Computed values

Task: estimate the r2SCAN+U shifted to the HSE06 gap result for Zn$_2$FeTeO$_6$ (P1).
Answer: theoretical onset energy in excess of the band gap E$_g$ 1.51 eV, direct absorption onset at α = 10 μm⁻¹ 4.09 eV, direct optical absorption coefficient α at λ = 589 nm 0.26 per μm and maximum theoretical PV efficiency for a 0.5-micrometer-thick absorber (direct absorption only) 8.2 %

Task: estimate the r2SCAN+U shifted to the HSE06 gap result for K$_3$Ca$_2$MoO$_6$ (potassium calcium molybdenum oxide) (C2/m).
Answer: theoretical onset energy in excess of the band gap E$_g$ 0.01 eV, direct absorption onset at α = 10 μm⁻¹ 4.03 eV, direct optical absorption coefficient α at λ = 589 nm 3.6 per μm and maximum theoretical PV efficiency for a 0.5-micrometer-thick absorber (direct absorption only) 7.7 %

Q: What does r2SCAN+U+rVV10 shifted to the HSE06 gap give for MgNiCo$_5$O$_{12}$ (magnesium nickel cobalt oxide) (P1)?
A: The theoretical onset energy in excess of the band gap E$_g$ is 0.07 eV, the direct absorption onset at α = 10 μm⁻¹ is 2.70 eV, the direct optical absorption coefficient α at λ = 589 nm is 0.00 per μm and the maximum theoretical PV efficiency for a 0.5-micrometer-thick absorber (direct absorption only) is 11.3 %.

Q: What does r2SCAN+rVV10 shifted to the HSE06 gap give for Cs$_2$VAs$_2$ (cesium vanadium arsenide) (Ibam)?
A: The theoretical onset energy in excess of the band gap E$_g$ is 0.00 eV, the direct absorption onset at α = 10 μm⁻¹ is 0.76 eV and the maximum theoretical PV efficiency for a 0.5-micrometer-thick absorber (direct absorption only) is 23.1 %.

Task: estimate the r2SCAN shifted to the HSE06 gap result for holmium(III) sulfide (Ho$_2$S$_3$) (P2$_1$/m) (remark: 4f levels left out).
Answer: theoretical onset energy in excess of the band gap E$_g$ 0.76 eV, direct absorption onset at α = 10 μm⁻¹ 3.62 eV, direct optical absorption coefficient α at λ = 589 nm 0.00 per μm and maximum theoretical PV efficiency for a 0.5-micrometer-thick absorber (direct absorption only) 4.4 %

Task: estimate the r2SCAN+rVV10 shifted to the HSE06 gap result for Cs$_2$Cu$_2$Te$_3$ (cesium copper telluride) (P$\bar{1}$).
Answer: theoretical onset energy in excess of the band gap E$_g$ 0.29 eV, direct absorption onset at α = 10 μm⁻¹ 1.86 eV and maximum theoretical PV efficiency for a 0.5-micrometer-thick absorber (direct absorption only) 23.7 %

Task: estimate the r2SCAN shifted to the HSE06 gap result for Na$_2$MgNpSe$_4$ (sodium magnesium neptunium selenide) (P2/m).
Answer: theoretical onset energy in excess of the band gap E$_g$ 0.19 eV, direct absorption onset at α = 10 μm⁻¹ 2.78 eV, direct optical absorption coefficient α at λ = 589 nm 0.018 per μm and maximum theoretical PV efficiency for a 0.5-micrometer-thick absorber (direct absorption only) 16.1 %

Q: What does r2SCAN shifted to the HSE06 gap give for Ba$_2$Cu$_2$TeSeF$_2$ (P4mm)?
A: The theoretical onset energy in excess of the band gap E$_g$ is 0.49 eV, the direct absorption onset at α = 10 μm⁻¹ is 3.31 eV, the direct optical absorption coefficient α at λ = 589 nm is 0.00 per μm and the maximum theoretical PV efficiency for a 0.5-micrometer-thick absorber (direct absorption only) is 9.1 %.

Task: estimate the r2SCAN+rVV10 shifted to the HSE06 gap result for K5OI2Br (Immm).
Answer: theoretical onset energy in excess of the band gap E$_g$ 0.55 eV, direct absorption onset at α = 10 μm⁻¹ 5.35 eV, direct optical absorption coefficient α at λ = 589 nm 0.00 per μm and maximum theoretical PV efficiency for a 0.5-micrometer-thick absorber (direct absorption only) 3.6 %

Task: estimate the r2SCAN+U+rVV10 shifted to the HSE06 gap result for Li$_2$SrMnCl$_8$ (lithium strontium manganese chloride) (P$\bar{1}$).
Answer: theoretical onset energy in excess of the band gap E$_g$ 0.04 eV, direct absorption onset at α = 10 μm⁻¹ 2.40 eV, direct optical absorption coefficient α at λ = 589 nm 5.9 per μm and maximum theoretical PV efficiency for a 0.5-micrometer-thick absorber (direct absorption only) 26.6 %

Q: What does r2SCAN+rVV10 shifted to the HSE06 gap give for NiNF (P$\bar{3}$m1)?
A: The theoretical onset energy in excess of the band gap E$_g$ is 1.07 eV, the direct absorption onset at α = 10 μm⁻¹ is 2.40 eV, the direct optical absorption coefficient α at λ = 589 nm is 0.00 per μm and the maximum theoretical PV efficiency for a 0.5-micrometer-thick absorber (direct absorption only) is 7.4 %.

Q: What does r2SCAN shifted to the HSE06 gap with spin–orbit coupling give for Rb$_3$YSc$_2$Te$_6$ (rubidium yttrium scandium telluride) (C2/m)?
A: The theoretical onset energy in excess of the band gap E$_g$ is 0.71 eV, the direct absorption onset at α = 10 μm⁻¹ is 2.52 eV, the direct optical absorption coefficient α at λ = 589 nm is 0.00 per μm and the maximum theoretical PV efficiency for a 0.5-micrometer-thick absorber (direct absorption only) is 11.4 %.

Task: estimate the r2SCAN+rVV10 shifted to the HSE06 gap result for Cs2MnTaS4 (Fddd).
Answer: theoretical onset energy in excess of the band gap E$_g$ 0.36 eV, direct absorption onset at α = 10 μm⁻¹ 0.93 eV, direct optical absorption coefficient α at λ = 589 nm 2.0 per μm and maximum theoretical PV efficiency for a 0.5-micrometer-thick absorber (direct absorption only) 12.1 %

Q: What does r2SCAN+rVV10 shifted to the HSE06 gap give for Rb2Ag2ThSe4 (C2/m)?
A: The theoretical onset energy in excess of the band gap E$_g$ is 0.51 eV, the direct absorption onset at α = 10 μm⁻¹ is 3.29 eV, the direct optical absorption coefficient α at λ = 589 nm is 0.059 per μm and the maximum theoretical PV efficiency for a 0.5-micrometer-thick absorber (direct absorption only) is 11.9 %.

Q: What does r2SCAN+U shifted to the HSE06 gap give for V$_2$SbO$_6$ (P4$_2$nm)?
A: The theoretical onset energy in excess of the band gap E$_g$ is 0.22 eV, the direct absorption onset at α = 10 μm⁻¹ is 1.83 eV, the direct optical absorption coefficient α at λ = 589 nm is 5.1 per μm and the maximum theoretical PV efficiency for a 0.5-micrometer-thick absorber (direct absorption only) is 22.0 %.

Q: What does r2SCAN shifted to the HSE06 gap give for KBeAs (potassium beryllium arsenide) (Pnma)?
A: The theoretical onset energy in excess of the band gap E$_g$ is 0.55 eV, the direct absorption onset at α = 10 μm⁻¹ is 2.99 eV, the direct optical absorption coefficient α at λ = 589 nm is 0.00 per μm and the maximum theoretical PV efficiency for a 0.5-micrometer-thick absorber (direct absorption only) is 8.5 %.

Task: estimate the r2SCAN+rVV10 shifted to the HSE06 gap result for KNa2AlP2 (Ibam).
Answer: theoretical onset energy in excess of the band gap E$_g$ 0.43 eV, direct absorption onset at α = 10 μm⁻¹ 2.71 eV, direct optical absorption coefficient α at λ = 589 nm 0.0064 per μm and maximum theoretical PV efficiency for a 0.5-micrometer-thick absorber (direct absorption only) 14.0 %

Q: What does r2SCAN shifted to the HSE06 gap give for ErPaMoO$_6$ (erbium protactinium molybdenum oxide) (P4$_2$nm) (remark: 4f levels left out)?
A: The theoretical onset energy in excess of the band gap E$_g$ is 0.04 eV, the direct absorption onset at α = 10 μm⁻¹ is 1.98 eV, the direct optical absorption coefficient α at λ = 589 nm is 12 per μm and the maximum theoretical PV efficiency for a 0.5-micrometer-thick absorber (direct absorption only) is 18.9 %.

Task: estimate the r2SCAN+rVV10 shifted to the HSE06 gap result for AuIn$_5$Se$_8$ (gold indium selenide) (C2).
Answer: theoretical onset energy in excess of the band gap E$_g$ 0.14 eV, direct absorption onset at α = 10 μm⁻¹ 2.32 eV, direct optical absorption coefficient α at λ = 589 nm 5.9 per μm and maximum theoretical PV efficiency for a 0.5-micrometer-thick absorber (direct absorption only) 21.3 %

Q: What does r2SCAN+rVV10 shifted to the HSE06 gap give for Sr$_2$CdSbP (Cmc2$_1$)?
A: The theoretical onset energy in excess of the band gap E$_g$ is 0.34 eV, the direct absorption onset at α = 10 μm⁻¹ is 2.27 eV, the direct optical absorption coefficient α at λ = 589 nm is 9.0 per μm and the maximum theoretical PV efficiency for a 0.5-micrometer-thick absorber (direct absorption only) is 23.6 %.

Q: What does r2SCAN shifted to the HSE06 gap give for RuMo2Se4 (P-1)?
A: The theoretical onset energy in excess of the band gap E$_g$ is 0.01 eV, the direct absorption onset at α = 10 μm⁻¹ is 1.48 eV, the direct optical absorption coefficient α at λ = 589 nm is 24 per μm and the maximum theoretical PV efficiency for a 0.5-micrometer-thick absorber (direct absorption only) is 31.8 %.

Task: estimate the r2SCAN+U shifted to the HSE06 gap result for Li$_2$Fe$_2$NpO$_6$ (lithium iron neptunium oxide) (C2/m).
Answer: theoretical onset energy in excess of the band gap E$_g$ 0.06 eV, direct absorption onset at α = 10 μm⁻¹ 1.88 eV, direct optical absorption coefficient α at λ = 589 nm 13 per μm and maximum theoretical PV efficiency for a 0.5-micrometer-thick absorber (direct absorption only) 25.2 %

Task: estimate the r2SCAN+rVV10 shifted to the HSE06 gap result for K3Fe2Se4 (Pnma).
Answer: theoretical onset energy in excess of the band gap E$_g$ 0.11 eV, direct absorption onset at α = 10 μm⁻¹ 2.71 eV, direct optical absorption coefficient α at λ = 589 nm 0.00 per μm and maximum theoretical PV efficiency for a 0.5-micrometer-thick absorber (direct absorption only) 11.6 %

Q: What does r2SCAN+rVV10 shifted to the HSE06 gap give for Sr$_3$GeAs$_4$ (Pnma)?
A: The theoretical onset energy in excess of the band gap E$_g$ is 0.04 eV, the direct absorption onset at α = 10 μm⁻¹ is 1.49 eV, the direct optical absorption coefficient α at λ = 589 nm is 25 per μm and the maximum theoretical PV efficiency for a 0.5-micrometer-thick absorber (direct absorption only) is 31.8 %.